Simulation summary

Compound, Space group, Case, Theory, Remark, Result
Ga7N2P5, I-4m2, "Cd substituting for Ga (site 4 of 4), 14.3% Cd", RS-DDH, doubtful, net spin moment of the cell 0.000 μB; largest spin moment on one atom 0.000 μB
GeP, -, "Si on the P site (Si_P) in a sheet, 1 in 18", DFT-PBEsol, -, net spin moment of the cell 1 μB; largest spin moment on one atom 0.176 μB
LiKSO4, No. 173, "N on the O site (N_O) (2-fold site), 1 in 24", HSE03, -, net spin moment of the cell 1 μB; largest spin moment on one atom 0.518 μB
In7PAs4Sb2, No. 160, "neutral vacancy on the In sublattice (V_In) (site 7 of 7), 42-atom cell", DFT-r2SCAN, "doubtful: the moment doesn't fit the electron count, so bands are partly filled on this k-mesh", net spin moment of the cell 1.891 μB; largest spin moment on one atom 0.521 μB
LiLa2FeO6, R-3, "S substituting for Fe, 1 in 4", DFT-r2SCAN, not the ground state, net spin moment of the cell 8 μB; largest spin moment on one atom 2.211 μB
AsS2, P21, "V substituting for As (site 3 of 4), 1 in 8", r2SCAN-L, -, net spin moment of the cell 2 μB; largest spin moment on one atom 1.813 μB
TiZr3O8, No. 121, "neutral vacancy on the Zr sublattice (V_Zr) (8-fold site), 24-atom cell", HLE16, -, net spin moment of the cell 4 μB; largest spin moment on one atom 0.784 μB
Ir2K3O6, No. 148, "Ba on the K site (Ba_K), 1 in 12", DFT-r2SCAN, -, net spin moment of the cell 1 μB; largest spin moment on one atom 0.625 μB
Li8N2Te, No. 109, "Br on the Te site (Br_Te), 1 in 4", DFT-r2SCAN, -, net spin moment of the cell 1 μB; largest spin moment on one atom 0.053 μB
Ga2SeS, -, "neutral S-on-Ga antisite defect (S_Ga) (next to 1 Ga, 2 S and 1 Se) in a sheet, 32-atom cell", r2SCAN+D3(BJ)-ATM, -, net spin moment of the cell 1 μB; largest spin moment on one atom 0.426 μB
NbSeI3, No. 15, "Cl on the Se site (Cl_Se), 1 in 8", DFT (LDA), -, net spin moment of the cell 0.991 μB; largest spin moment on one atom 0.370 μB
SnS2, No. 166, "Sc on the Sn site (Sc_Sn) (site 2 of 2), 1 in 12", r2SCAN+D3(BJ), "doubtful: the moment doesn't fit the electron count, so bands are partly filled on this k-mesh", net spin moment of the cell 0.858 μB; largest spin moment on one atom 0.097 μB
SrTeO3, No. 14, "Bi on the Te site (Bi_Te), 1 in 8", r2SCAN+rVV10, -, net spin moment of the cell 1 μB; largest spin moment on one atom 0.263 μB
Nb2SrBa3O9, No. 164, "Zr on the Nb site (Zr_Nb), 1 in 4", r2SCAN+D3(BJ)-ATM, -, net spin moment of the cell 1 μB; largest spin moment on one atom 0.296 μB
SnTl2MgS4, No. 121, "Sb on the Sn site (Sb_Sn), 1 in 4", DFT-r2SCAN, -, net spin moment of the cell 1 μB; largest spin moment on one atom 0.156 μB
Al5NiIrRu3, No. 99, "Fe on the Ni site (Fe_Ni), 1 in 4", DFT-PBEsol, doubtful, net spin moment of the cell 1.665 μB; largest spin moment on one atom 1.420 μB
LuLiSTe, No. 156, "Cl on the Te site (Cl_Te), 1 in 9", DFT-r2SCAN, "doubtful: the moment doesn't fit the electron count, so bands are partly filled on this k-mesh", net spin moment of the cell 0.746 μB; largest spin moment on one atom 0.035 μB
Ga5P4Sb, R3m, "Si substituting for P (site 2 of 4), 1 in 16", DFT-PBEsol, "doubtful: the moment doesn't fit the electron count, so bands are partly filled on this k-mesh", net spin moment of the cell 0.552 μB; largest spin moment on one atom 0.049 μB
Ca2Nb2O7, Fd-3m, "Rh substituting for Nb, 1 in 8", DFT-PBEsol, -, net spin moment of the cell 2 μB; largest spin moment on one atom 0.752 μB
CoIrRu, No. 107, "In on the Ru site (In_Ru), 1 in 9", DFT-r2SCAN, doubtful, net spin moment of the cell 19.34 μB
Cr2Tl2BaO8, No. 166, "neutral Tl-on-Cr antisite defect (Tl_Cr), 26-atom cell", r2SCAN+rVV10, doubtful, net spin moment of the cell 1 μB; largest spin moment on one atom 0.291 μB
LiKS, No. 194, "Br on the S site (Br_S), 1 in 8", r2SCAN+D4, doubtful, net spin moment of the cell 0.066 μB; largest spin moment on one atom 0.002 μB
RhCoNiAl, I-4m2, "neutral Ni-on-Al antisite, 32-atom cell", DFT-PBEsol, doubtful, net spin moment of the cell 18.42 μB
zincblende HgSe, -, "Sn on the Se site (Sn_Se), 6.25% Sn", r2SCAN+D3(BJ), "doubtful: the moment doesn't fit the electron count, so bands are partly filled on this k-mesh", net spin moment of the cell 0.963 μB; largest spin moment on one atom 0.140 μB
Pd9VHf2, No. 123, "neutral vanadium-on-Pd antisite defect (site 1 of 4), 24-atom cell", DFT-PBEsol, doubtful, net spin moment of the cell 1.905 μB
GaIn2Cu3Se6, No. 5, "Mn on the Cu site (Mn_Cu) (site 2 of 4), 1 in 6", AM05, "doubtful: the moment doesn't fit the electron count, so bands are partly filled on this k-mesh", net spin moment of the cell 4.456 μB; largest spin moment on one atom 4.329 μB
VIn2ZnO6, No. 1, "neutral vanadium-on-In antisite defect (site 1 of 2), 30-atom cell", DFT-r2SCAN, -, net spin moment of the cell 5 μB; largest spin moment on one atom 1.461 μB
gamma-TeO2, -, "P on the O site (P_O) (next to 1 Te), 12.5% P", revTPSS, -, net spin moment of the cell 1 μB; largest spin moment on one atom 0.364 μB
palmierite-type Nb2Ba3O8, -, "Y on the Nb site (Y_Nb), 1 in 4", DFT-r2SCAN, -, net spin moment of the cell 2 μB; largest spin moment on one atom 0.494 μB
rhombohedral YOCl, -, "F on the O site (F_O), 1 in 8", r2SCAN+D3(BJ), -, net spin moment of the cell 1 μB; largest spin moment on one atom 0.050 μB
TlScK2Cl6, No. 146, "Sr on the K site (Sr_K) (site 1 of 2), 1 in 8", DFT-r2SCAN, -, net spin moment of the cell 1 μB; largest spin moment on one atom 0.231 μB
MoWV2Te8, No. 156, "neutral vacancy on the Mo sublattice (v_Mo), 48-atom cell", DFT-r2SCAN, doubtful, net spin moment of the cell 8.005 μB